Calculated properties

1. CrMgRbBr6 (space group P312, No. 149), (11-20) face, thickness t = 6.6 Å: r2SCAN+rVV10 electron affinity χ 5.65 eV
2. Ba2AuO2Br (space group R-3m), (11-20) surface, 4.3 Å film: GGA-PBEsol electron affinity χ 1.23 eV
3. IrKS2, (11-20)-cut slab, film thickness ~11 Å, plane indexed on the ordered lattice: sX-LDA electron affinity χ 2.98 eV
4. ZnHg2MgS4 (space group R3m, No. 160), (11-20) face, thickness t = 6.0 Å: r²SCAN electron affinity χ 4.01 eV
5. AlGaAsSb (space group R3m, No. 160), (11-20) face, thickness t = 6.3 Å: HSE electron affinity χ 4.65 eV
6. FeRbCs2F6 (space group Fm-3m, No. 225), (110) face, thickness t = 13.0 Å: r²SCAN electron affinity χ 3.29 eV
7. Al5AsSb4 (space group Imm2, No. 44), (100) face, thickness t = 8.6 Å: GGA-PBEsol electron affinity χ 4.25 eV
8. InCdTlBr6 (space group P312, No. 149), (11-20) face, thickness t = 7.0 Å: GGA-PBEsol electron affinity χ 4.28 eV
9. ZnCd2S2Te (space group Imm2, No. 44), (100) face, thickness t = 4.1 Å: r²SCAN electron affinity χ 3.41 eV
10. rubidium hexafluororuthenate(V) (RbRuF6) (space group R-3m, No. 166), (11-20) face, thickness t = 3.9 Å: HSE electron affinity χ 5.69 eV
11. AlIn2AsSb2 (space group I-4m2, No. 119), (100) face, thickness t = 4.4 Å: HSE electron affinity χ 3.69 eV
12. TlHF2 (space group I4/mcm, No. 140), (100) face, thickness t = 5.9 Å: r²SCAN electron affinity χ 2.97 eV
13. SnGe2 (space group Cmcm, No. 63), (110) face, H-terminated 8.2 Å slab: DFT-LDA electron affinity χ 3.80 eV
14. zirconium titanate (ZrTiO4) (space group P21, No. 4), (001) face, thickness t = 15.3 Å: r²SCAN electron affinity χ 1.20 eV
15. YLi2RbCl6 (space group R-3, No. 148), (11-20) face, thickness t = 9.7 Å: rev-vdW-DF2 electron affinity χ 2.95 eV
16. Bi2OS2 (space group C2/m, No. 12), 2D form, 1-layer slab: TASK electron affinity χ 2.49 eV
17. RhSbS3 (space group P21/m, No. 11), 2D form, 2-layer: r2SCAN+D3(BJ) electron affinity χ 4.81 eV
18. ZnKP (space group P63/mmc, No. 194), (11-20) face, thickness t = 10.1 Å: GGA-PBEsol electron affinity χ 2.69 eV
19. Li4SeO5 (space group C2/c), (001) surface, 3.9 Å film: HSE12s electron affinity χ 1.72 eV
20. SbSeCl (space group P63mc), sheet, 2 layers: GAM (remark: doubtful) electron affinity χ 5.97 eV
21. Ge2SeTe (space group Pmc21, No. 26), 2D form, 2-layer: DFT-LDA (remark: doubtful: the cells may differ in a second way, such as a distortion that only some of them made, so their differences needn't come from the stated change) electron affinity χ 4.04 eV
22. WTe2 (space group P-6m2), sheet, 1 layer: HSE electron affinity χ 3.52 eV
23. ZnB2C8N8, sheet: r²SCAN electron affinity χ 4.43 eV
24. LaOH (space group F-43m, No. 216), (110) face, thickness t = 6.0 Å: HSE12s electron affinity χ 0.89 eV
25. Sn2ZrHf2S10 (space group Cm, No. 8), 2D form, 2-layer: DFT-LDA electron affinity χ 6.16 eV
26. InGa5TeSe5, sheet: HISS (remark: doubtful) electron affinity χ 3.47 eV
27. Zr2N2O (space group I4/mmm, No. 139), (101) face, thickness t = 3.8 Å: r2SCAN+D3(BJ)-ATM+SOC electron affinity χ 1.92 eV
28. Pb5S2SeTe2 (space group Imm2), (010) surface, 12.4 Å film: HSEsol electron affinity χ 3.29 eV
29. IrPTe (space group Pbca), (001) surface, 18.3 Å film: DFT-LDA electron affinity χ 4.45 eV
30. La2Pt2SbP (space group P3m1), (11-20) surface, 8.8 Å film: HSE (remark: doubtful: this k-mesh is coarse for a metal) electron affinity χ 3.51 eV
31. GaAuSe2 (space group Pna21, No. 33), (010) face, thickness t = 8.5 Å: GGA-PBEsol electron affinity χ 3.89 eV
32. GeSi5 (space group P21/m), (010) surface, 5.8 Å film, hydrogen-capped: HSE03 electron affinity χ 3.15 eV